Calculated properties

crystal & space group & case & theory & remark & result \\
\hline
SnTi2Ca3O9 & Cm & - & HSEsol & - & theoretical smallest direct gap 4.593 eV \\
AlCuIr & P3m1 & - & PBEsol & - & density of states at the Fermi level 0.400 states/eV per atom; mean Fermi velocity 5.646 10⁵ m/s \\
NbTaK2O6 & R3m & biaxial ε∥ = -3%, (11-20) plane & r2SCAN & - & mean in-plane stress, positive in tension -12.04 GPa \\
gallium monoarsenide (GaAs) & - & under uniaxial strain of +1.5% in the [110] direction & GFN1-xTB (tight binding) & - & lowest optical phonon at the zone centre (negative if imaginary) 206.4 cm⁻¹ \\
Ti3CN2 & Immm & biaxial ε∥ = -1.6%, (001) plane & PBE & - & volume 9.6 Å³/atom \\
zinc-blende GaN & F-43m & +2.4% biaxial strain in the (110) plane, other dimensions held & GFN1-xTB (tight binding) & - & energy relative to the unstrained cell 10.32 meV/atom; mean in-plane stress, positive in tension 4.993 GPa \\
Al7Au3Lu & R-3c & under uniaxial strain of +1% in the [11-20] direction & PBE & - & density of states within about 0.4 eV of the Fermi level 0.199 states/eV per atom; energy relative to the unstrained cell 0.695 meV/atom; uniaxial stress, positive in tension 1.227 GPa \\
Sn2CaCdCu4S8 & P-42m & - & r²SCANh & - & theoretical smallest direct gap 1.198 eV \\
NbOBrI & - & nanosheet & PBE & - & lattice constant a 3.934 Å; lattice constant b 7.259 Å; height between the outermost atoms 4.601 Å \\
Li2TaNbO6 & R3 & R3 order with 54% unlike pairs & PBE & - & theoretical band gap 3.10 eV \\
Ga2AsSb & R3m & - & PBE & - & volume 26.8 Å³/atom \\
Li6S2HBr & C2 & - & PBEsol & doubtful & lattice constant b 5.843 Å \\